First-principles data

[PBEsol] 4H-silicon carbide(101̄0) surface (P6₃mc), 5.3 Å film, hydrogen-capped: electron affinity (EA) = 2.1 eV
[rVV10] Se1 Te1 W1 (P6₃mc), sheet, 3 layers (remark: doubtful): electron affinity (EA) = 3.4 eV
[TPSS] ZrO2 (P42/nmc), (100) surface, 7.2 Å film: electron affinity (EA) = 2.2 eV [experimental value: ZrO2 (phase not stated): electron affinity = 2.4 eV]
[r2SCAN] Ge1 N2 O1 Si1(1 0 0) surface (P2₁), 14.3 Å film: electron affinity (EA) = 3.4 eV